Crystal  Symmetry  System  measured  Functional  Remark  Result
tetragonal Pb4MnSe2Te3  I4mm, #107  -  -  r2SCAN  not the ground state; doubtful  hole mass (harmonic mean over directions) 0.343 m_e
triclinic C4H8N2O2Se  P-1, #2  +0.5% biaxial strain in the (010) plane  -  rVV10  doubtful  hole mass (harmonic mean over directions) 3.586 m_e
Fr4K2ICl5  P-3m1  at 2 GPa  -  SCAN+rVV10  -  hole mass (harmonic mean over directions) 1.587 m_e
triclinic C16H4Cl4N4  P-1, #2  -  -  HSE06+D3  doubtful  hole mass (harmonic mean over directions) 1.342 m_e
LuHf2NbO8  I-4m2  -  -  mBJ  -  hole mass (harmonic mean over directions) 5.091 m_e
rhombohedral Y4Al3N7  R3m, #160  -  -  r2SCAN  -  hole mass (harmonic mean over directions) 0.476 m_e
CaZn2O3  Immm  -  -  optB88-vdW  -  hole mass (harmonic mean over directions) 1.167 m_e; shear modulus (Hill average) 51.91 GPa; Young's modulus (Hill average) 137.3 GPa; Poisson's ratio (Hill average) 0.323; longitudinal speed of sound in a polycrystal 6.199 km/s
monoclinic TaNbO5  Pm, #6  +0.8% biaxial strain in the (001) plane  -  PBEsol  doubtful  hole mass (harmonic mean over directions) 2.169 m_e
rhombohedral C3H12GaN  R3m, #160  at 6 GPa  -  LDA  doubtful  hole mass (harmonic mean over directions) 0.887 m_e
orthorhombic AgHgSI  Pmma, #51  -  -  LDA  -  hole mass (harmonic mean over directions) 1.200 m_e
Cs2TlCl3  Immm  -  -  PBEsol  doubtful  hole mass (harmonic mean over directions) 1.284 m_e
anti-K2NiF4-type K4OBr2  -  +2% uniaxial strain along [110]  -  vdW-DF-cx  doubtful  hole mass (harmonic mean over directions) 1.539 m_e
orthorhombic Ba2SrZr3O9  Cmm2, #35  -  -  vdW-DF-C09  doubtful  hole mass (harmonic mean over directions) 1.201 m_e
orthorhombic PbLa2O4  Cmcm, #63  -  -  PBEsol+D3  -  hole mass (harmonic mean over directions) 1.115 m_e
monoclinic Y3Lu3Ta2O14  C2, #5  +3.6% shear strain between [010] and [001]  -  r2SCAN  -  hole mass (harmonic mean over directions) 1.811 m_e; energy relative to the unstrained cell 5.337 meV/atom; shear stress 3.636 GPa
triclinic BaSc2Se4O12  P-1, #2  -  -  mBJ  -  hole mass (harmonic mean over directions) 2.117 m_e
monoclinic SnWO5  C2, #5  +3% uniaxial strain along [010], other dimensions held  -  MS2  doubtful  hole mass (harmonic mean over directions) 3.260 m_e
Ba2In2O5  Ima2  +2% uniaxial strain along [010]  -  r²SCAN+D3(BJ)  doubtful  hole mass (harmonic mean over directions) 0.761 m_e
rhombohedral Ga4B3P7  R3, #146  -  -  r2SCAN  -  hole mass (harmonic mean over directions) 0.277 m_e
Ar  Fm-3m  at 4.5 GPa  -  TM  -  hole mass (harmonic mean over directions) 1.652 m_e
Ba2MgN6Si6O6  R-3  -  -  PBEsol  -  hole mass (harmonic mean over directions) 2.980 m_e
Pb2Cd2SSe3  Cm  -  -  r2SCAN  -  hole mass (harmonic mean over directions) 0.498 m_e
trigonal HfSn3S6Se2  P3m1, #156  -  -  r²SCAN+rVV10  -  hole mass (harmonic mean over directions) 0.524 m_e
hexagonal ordered Si0.5Ge0.5  P-6m2, #187  -  -  PBEsol  -  hole mass (harmonic mean over directions) 0.174 m_e
orthorhombic MgZn5S6  C222, #21  -1% uniaxial strain along [001]  -  PBEsol  -  hole mass (harmonic mean over directions) 0.479 m_e; median energy of the optical transitions 6.198 eV; energy relative to the unstrained cell 0.344 meV/atom; uniaxial stress, positive in tension -0.482 GPa
Hf2PtS6  C2/m  at 6 GPa  -  r²SCAN+D3(BJ)  doubtful  hole mass (harmonic mean over directions) 0.756 m_e
triclinic ordered SnS1.5Se0.5  P-1, #2  -3.6% biaxial strain in the (001) plane  -  r²SCAN+D3(BJ)  -  hole mass (harmonic mean over directions) 0.588 m_e; energy relative to the unstrained cell 17.73 meV/atom; mean in-plane stress, positive in tension -3.494 GPa
monoclinic RbAg3S2  C2/m, #12  -  -  AM05  -  hole mass (harmonic mean over directions) 0.776 m_e
cubic Pb2ScBiO6  Fm-3m, #225  -  -  TM  doubtful  hole mass (harmonic mean over directions) 1.592 m_e
triclinic C4H5BrClN3  P-1, #2  at 1 GPa  -  HISS  doubtful  hole mass (harmonic mean over directions) 1.343 m_e
3C-carborundum  F-43m, #216  +2% biaxial strain in the (111) plane, other dimensions held  unstrained SiC (3C, F-43m): hole mass = 0.45 m_e  AM05  -  hole mass (harmonic mean over directions) 0.507 m_e; energy relative to the unstrained cell 14.52 meV/atom; mean in-plane stress, positive in tension 11.07 GPa
ilmenite cadmium metastannate  -  +2.4% uniaxial strain along [1-100], other dimensions held  -  r²SCAN+D3(BJ)-ATM  doubtful  hole mass (harmonic mean over directions) 3.006 m_e